[spin-polarised G0W0 from HSE06] manganic fluoride in #20, start: HSE06: separation between the conduction band edge and the lowest unoccupied d level in G₀W₀ starting from HSE06 = 0.00 eV